Simulation summary

When a C atom (in C2H5; bonded to 2 H and C, and to Ge of the surface) of reacted GaEt3 (split into C4H10Ga (on Ge) and C2H5 (on Ge)) on bare Ge(100) in the p(2×2) buckled-dimer reconstruction (0.78 nm⁻² coverage) is calculated with r2SCAN on r2SCAN+rVV10 geometries (remark: other products may be lower), the C Bader charge (ground state) is -0.34 e, the net Bader charge of the core-ionized carbon atom, core-hole charge included is -1.17 e and the Bader electron gain ΔN of the adsorbate in response to core ionization (overestimates the transferred charge) is 0.44. When a C atom (in C4H10AlO; bonded to 3 H and C; one of 2 alike) of the adsorbed product of the step AlMe2(OiPr) → AlMe(OiPr)* + Me* on Ir(111) (clean surface) (0.98 nm⁻² coverage) is calculated with r2SCAN on r2SCAN+rVV10 geometries (remark: the product may have lower forms), the C Bader charge (ground state) is 0.04 e, the net Bader charge of the core-ionized carbon atom, core-hole charge included is -1.08 e, the Bader electron gain ΔN of the adsorbate in response to core ionization (overestimates the transferred charge) is 0.41 and the spread of initial-state C 1s binding-energy shifts over like sites (maximum minus minimum) is 0.13 eV. When a C atom (bonded to H, N and C; one of 2 alike) of intact adsorbed pyridine on a-Si3N4 carrying 4.3 F and 4.3 NH per square nanometre (0.86 nm⁻² coverage) is calculated with r2SCAN on r2SCAN+rVV10 geometries (remark: one small patch, and a learned potential made the glass; the surface is metastable, as it has a lower form; less sure, as electrons probably drifted into a level that the hole pulls down), the net Bader charge of the core-ionized carbon atom, core-hole charge included is -0.71 e and the Bader electron gain ΔN of the adsorbate in response to core ionization (overestimates the transferred charge) is 0.17. When a C atom (in C3H10NSi; bonded to 3 H and Si; one of 3 alike) of the adsorbed product of the step SiMe3(NHSiMe3) → SiMe3* + NHSiMe3* on bare TiN(100) (coverage 0.86 per nm²) is calculated with r2SCAN on r2SCAN+rVV10 geometries (remark: the program warned about the relaxation's electronic state; the product may have lower forms; the hole is probably overscreened in this small cell; a charge-transfer final state, so the main line may lie higher), the net Bader charge of the core-ionized carbon atom, core-hole charge included is -1.45 e and the Bader electron gain ΔN of the adsorbate in response to core ionization (overestimates the transferred charge) is 0.71. When a C atom (bonded to 3 H and N; C-N 1.44 Å) of intact adsorbed SiH(NMe2)3 on bare C54-TiSi2(001) (coverage 0.64 per nm²) is calculated with r2SCAN on r2SCAN+rVV10 geometries (remark: the thin slab distorts; the surface is metastable, as it has a lower form), the C Bader charge (ground state) is 0.37 e, the net Bader charge of the core-ionized carbon atom, core-hole charge included is -0.78 e and the Bader electron gain ΔN of the adsorbate in response to core ionization (overestimates the transferred charge) is 0.37. We ran r2SCAN on r2SCAN+rVV10 geometries on a C atom (bonded to 2 O and C) of intact adsorbed acetic acid on fluorinated (001) surface of monoclinic HfO2 with a bridging F coverage of 7.6 nm⁻² (0.95 nm⁻² coverage) (remark: one of several forms of this termination; the surface is metastable, as it has a lower form) and found that its C Bader charge (ground state) is 1.59 e. We ran r2SCAN on r2SCAN+rVV10 geometries on a C atom (bonded to N and 3 C) of intact adsorbed Ta(NtBu)(NMe2)3 on hydroxyl-covered (0001) face of alpha-Al2O3 bearing 15.3 bridged OH groups per square nanometre (0.73 nm⁻² coverage) and found that its C Bader charge (ground state) is 0.47 e, its net Bader charge of the core-ionized carbon atom, core-hole charge included is -0.66 e and its Bader electron gain ΔN of the adsorbate in response to core ionization (overestimates the transferred charge) is 0.09. When a C atom (bonded to 4 C; one of 2 alike) of intact adsorbed 2,2,6,6-tetramethyl-3,5-heptanedione (enol) on 0.25 ML O(hcp)/Ru(0001)-(2×2) (0.57 nm⁻² coverage) is calculated with r2SCAN on r2SCAN+rVV10 geometries, the C Bader charge (ground state) is 0.10 e, the net Bader charge of the core-ionized carbon atom, core-hole charge included is -1.00 e, the Bader electron gain ΔN of the adsorbate in response to core ionization (overestimates the transferred charge) is 0.45 and the spread of initial-state C 1s binding-energy shifts over like sites (maximum minus minimum) is 0.10 eV. When a C atom (in C2H6N; bonded to 3 H and N; one of 2 alike) of the adsorbed product of the step Ti(NMe2)4 → Ti(NMe2)3* + NMe2* on Ta(110) (clean surface) (0.81 nm⁻² coverage) is calculated with r2SCAN on r2SCAN+rVV10 geometries (remark: the product may have lower forms), the C Bader charge (ground state) is 0.38 e, the net Bader charge of the core-ionized carbon atom, core-hole charge included is -0.78 e, the Bader electron gain ΔN of the adsorbate in response to core ionization (overestimates the transferred charge) is 0.57 and the spread of initial-state C 1s binding-energy shifts over like sites (maximum minus minimum) is 0.12 eV. When a C atom (bonded to H and 2 N; C-N 1.32 to 1.34 Å) of intact adsorbed 1,2,4-triazole on bare Co(0001) (coverage 1.19 per nm²) is calculated with r2SCAN on r2SCAN+rVV10 geometries (remark: a charge-transfer final state, so the main line may lie higher), the net Bader charge of the core-ionized carbon atom, core-hole charge included is -0.25 e, the μ_spin(C) with the core hole is -0.16 μ_B and the Bader electron gain ΔN of the adsorbate in response to core ionization (overestimates the transferred charge) is 0.81. We ran r2SCAN on r2SCAN+rVV10 geometries on a C atom (in C10H9Ni; bonded to H and 2 C, and to 3 Mo of the surface) of reacted NiCp2 (split into C10H9Ni (on Mo) and H (on Mo)) on Mo(110) (clean surface) (0.89 nm⁻² coverage) (remark: other products may be lower) and found that its C Bader charge (ground state) is -0.39 e, its net Bader charge of the core-ionized carbon atom, core-hole charge included is -1.22 e and its Bader electron gain ΔN of the adsorbate in response to core ionization (overestimates the transferred charge) is 0.83. When a C atom (in C5H7O2, which has no bond to the surface; bonded to H and 2 C) of reacted acetylacetone (enol) (split into C5H7O2 (with no bond to the surface) and H (on N)) on (10-10) surface of GaN with one NH2 group bound to each outermost gallium atom and one hydrogen atom to each outermost nitrogen atom (1.01 nm⁻² coverage) is calculated with r2SCAN on r2SCAN+rVV10 geometries (remark: other products may be lower), the C Bader charge (ground state) is -0.09 e, the net Bader charge of the core-ionized carbon atom, core-hole charge included is -1.26 e and the Bader electron gain ΔN of the adsorbate in response to core ionization (overestimates the transferred charge) is 0.11. We ran r2SCAN on r2SCAN+rVV10 geometries on a C atom (in CH3O; bonded to 3 H and O) of the adsorbed product of the step MeOH → OMe* + H* (MeOH dissociates at a bond to H) on bare rutile TiO2(110) (coverage 0.87 per nm²) (remark: the product may have lower forms) and found that its C Bader charge (ground state) is 0.48 e, its net Bader charge of the core-ionized carbon atom, core-hole charge included is -0.57 e and its Bader electron gain ΔN of the adsorbate in response to core ionization (overestimates the transferred charge) is 0.25. When titanium substituting for silicon complexed with scandium substituting for silicon in 4H-silicon carbide (4H polytype, charge -1, on the Si site with 4 C at 1.88 to 1.89 Å, atom: C with 2 Si at 1.81 to 1.82 Å, 1 Ti at 1.92 Å and 1 Sc at 2.10 Å, 1.9 Å from the defect) is calculated with r2SCAN, the net Bader charge on C in the ground state is -2.33 e and the Bader charge difference Δq of C (defective minus pristine crystal) is 0.40 e. We ran r2SCAN on r2SCAN+rVV10 geometries on a C atom (bonded to 3 H and N; one of 6 alike) of intact adsorbed ZrCp(NMe2)3 on amorphous SiO2 after drying, with 1.4 free OH/nm² and exposed, strained Si centers (0.69 nm⁻² coverage) (remark: one small patch, and a learned potential made the glass; the surface is metastable, as it has a lower form; partly dissociated, with a bond stretched by over 18%; at best metastable, as a reacted form is lower) and found that its C Bader charge (ground state) is 0.33 e, its net Bader charge of the core-ionized carbon atom, core-hole charge included is -0.77 e, its Bader electron gain ΔN of the adsorbate in response to core ionization (overestimates the transferred charge) is 0.10 and its spread of initial-state C 1s binding-energy shifts over like sites (maximum minus minimum) is 0.59 eV. When a C atom (bonded to 3 H and N; one of 4 alike) of intact adsorbed SiMe2(NMe2)2 on InP(110) (clean surface) (0.68 nm⁻² coverage) is calculated with r2SCAN on r2SCAN+rVV10 geometries, the C Bader charge (ground state) is 0.38 e, the net Bader charge of the core-ionized carbon atom, core-hole charge included is -0.75 e, the Bader electron gain ΔN of the adsorbate in response to core ionization (overestimates the transferred charge) is 0.11 and the spread of initial-state C 1s binding-energy shifts over like sites (maximum minus minimum) is 0.47 eV. When a C atom (in C3H7Si; bonded to 2 H and Si, and to 3 Ti of the surface; one of 2 alike) of reacted SiMe3Cl (split into C3H7Si (on Ti), 2 × H (on Ti) and Cl (on Ti)) on bare Ti(0001) (coverage 0.84 per nm²) is calculated with r2SCAN on r2SCAN+rVV10 geometries (remark: other products may be lower), the C Bader charge (ground state) is -1.37 e, the net Bader charge of the core-ionized carbon atom, core-hole charge included is -1.68 e, the Bader electron gain ΔN of the adsorbate in response to core ionization (overestimates the transferred charge) is 0.73 and the spread of initial-state C 1s binding-energy shifts over like sites (maximum minus minimum) is 0.06 eV. When a C atom (bonded to H and 2 C; C-C 1.38 to 1.43 Å) of intact adsorbed Ru(EtCp)2 on p(2×2) asymmetric-dimer phase of clean Si0.5Ge0.5(100) (0.82 nm⁻² coverage) is calculated with r2SCAN on r2SCAN+rVV10 geometries (remark: one random arrangement of the alloy; partly dissociated, with a bond stretched by over 18%; less sure, as electrons probably drifted into a level that the hole pulls down), the net Bader charge of the core-ionized carbon atom, core-hole charge included is -1.22 e and the Bader electron gain ΔN of the adsorbate in response to core ionization (overestimates the transferred charge) is 0.38. When a C atom (bonded to 3 H and Al; one of 2 alike) of intact adsorbed AlMe2(OiPr) on Cu(111) (clean surface) (0.67 nm⁻² coverage) is calculated with r2SCAN on r2SCAN+rVV10 geometries, the C Bader charge (ground state) is -0.73 e, the net Bader charge of the core-ionized carbon atom, core-hole charge included is -1.36 e and the Bader electron gain ΔN of the adsorbate in response to core ionization (overestimates the transferred charge) is 0.40. When a C atom (in C2H5S; bonded to 3 H and C) of reacted EtSH (split into C2H5S (on Si) and H (on Si)) on bare Si(111) reconstructed 2×2 with adatoms and rest atoms (0.65 nm⁻² coverage) is calculated with r2SCAN on r2SCAN+rVV10 geometries (remark: the real surface's full reconstruction is left out; other products may be lower), the C Bader charge (ground state) is -0.04 e, the net Bader charge of the core-ionized carbon atom, core-hole charge included is -1.11 e and the Bader electron gain ΔN of the adsorbate in response to core ionization (overestimates the transferred charge) is 0.16. We ran r2SCAN on r2SCAN+rVV10 geometries on a C atom (bonded to H and 2 C, and to Rh of the surface; one of 3 alike) of intact adsorbed Ru(EtCp)2 on Rh(111) (clean surface) (1.01 nm⁻² coverage) (remark: partly dissociated, with a bond stretched by over 18%) and found that its C Bader charge (ground state) is -0.08 e, its net Bader charge of the core-ionized carbon atom, core-hole charge included is -1.15 e, its Bader electron gain ΔN of the adsorbate in response to core ionization (overestimates the transferred charge) is 0.90 and its spread of initial-state C 1s binding-energy shifts over like sites (maximum minus minimum) is 0.10 eV. We ran r2SCAN on r2SCAN+rVV10 geometries on a C atom (in C13H17HfO; bonded to 3 H and C; one of 2 alike) of reacted Hf(MeCp)2Me(OMe) (split into C13H17HfO (on O) and CH3 (on Cu)) on bare Cu2O(111) (coverage 0.81 per nm²) (remark: another termination may be more stable; the surface is metastable, as it has a lower form; includes a rearrangement of the slab; other products may be lower) and found that its C Bader charge (ground state) is 0.08 e, its net Bader charge of the core-ionized carbon atom, core-hole charge included is -1.15 e, its Bader electron gain ΔN of the adsorbate in response to core ionization (overestimates the transferred charge) is 0.14 and its spread of initial-state C 1s binding-energy shifts over like sites (maximum minus minimum) is 0.27 eV. When a C atom (in C11H10Co2O5; bonded to 2 C and 2 Co) of the adsorbed product of the step CCTBA → CO* + C11H10Co2O5* (CCTBA dissociates at its Co-C bond) on Al(111) (clean surface) (0.91 nm⁻² coverage) is calculated with r2SCAN on r2SCAN+rVV10 geometries (remark: the product may have lower forms), the C Bader charge (ground state) is -0.21 e. We ran r2SCAN on r2SCAN+rVV10 geometries on a C atom (bonded to 3 H and N; C-N 1.43 Å) of intact adsorbed Ta(NMe2)5 on bare monoclinic ZrO2(-111) (coverage 0.75 per nm²) (remark: partly dissociated, with a bond stretched by over 18%) and found that its C Bader charge (ground state) is 0.42 e, its net Bader charge of the core-ionized carbon atom, core-hole charge included is -0.73 e and its Bader electron gain ΔN of the adsorbate in response to core ionization (overestimates the transferred charge) is 0.13. When a C atom (bonded to O and 2 C) of intact adsorbed hexafluoroacetylacetone (enol) on AlN(10-10) (clean surface) (1.08 nm⁻² coverage) is calculated with r2SCAN on r2SCAN+rVV10 geometries (remark: at best metastable, as a reacted form is lower; less sure, as electrons probably drifted into a level that the hole pulls down), the net Bader charge of the core-ionized carbon atom, core-hole charge included is -0.52 e and the Bader electron gain ΔN of the adsorbate in response to core ionization (overestimates the transferred charge) is 0.28. When a C atom (bonded to 2 H, N and C; one of 4 alike) of intact adsorbed SiH2(NEt2)2 on uncovered, distorted (100) face of TaN in its cubic phase (0.65 nm⁻² coverage) is calculated with r2SCAN on r2SCAN+rVV10 geometries (remark: the thin slab distorts; the surface is metastable, as it has a lower form), the C Bader charge (ground state) is 0.28 e and the spread of initial-state C 1s binding-energy shifts over like sites (maximum minus minimum) is 0.15 eV.